Calculations on Co3Si in Pm-3m (+1.5% biaxial strain in the (111) plane) with r²SCAN (remark: doubtful: the run may have ended in a false, metastable or unconverged electronic or spin state) yield a cell length a of 3.511 Å, a ρ of 7.874 g/cm³, a ⟨dNN⟩ of 2.441 Å, a shortest Co–neighbor distance in the first coordination shell of 2.441 Å and an εzz (z normal to the (111) plane) of -3.596 %.